Calculated properties

[Ce(C2H3O2)3(H2O)4] in water, distorted tricapped trigonal prismatic, doublet, ligand bound by 5 carboxyl O; ligand, in any protonation state: acetate | ωB97M-V/SMD//B3LYP-D4 with no outer waters | Wiberg bond order, Ce–carboxyl O (minimum): 0.27 | maximum Ce–O(carboxyl) Wiberg bond index (WBI): 0.43 | WBI_min(Ce–OH2): 0.25 | largest Ce–water Wiberg bond order: 0.30